DFT results

Within SevenNet-0+D3(BJ) (machine-learned potential), ordered Cd₀.₅Zn₀.₅Te (space group No. 160) (biaxial ε∥ = -1.5%, (0001) plane) is found to have an energy relative to the unstrained cell of 2.875 meV/atom and a mean in-plane stress, positive in tension of -0.987 GPa.
Ca₂FeNbO₆ (space group No. 123) was studied in DFT-PBE, where its density of states within about 0.2 eV of the Fermi level equals 0.302 states/eV per atom, its spin polarisation near the Fermi level equals -45.60 % and its largest spin moment on one atom equals 2.801 μB.
Within DFT-PBEsol, BaPbZr₂O₆ (space group No. 8) is found to have a theoretical band gap of 3.40 eV.
ZrNb3Al2C2 (space group P3m1) (at 1.5 GPa) was studied in DFT (LDA), where its density of states within about 0.2 eV of the Fermi level equals 0.395 states/eV per atom.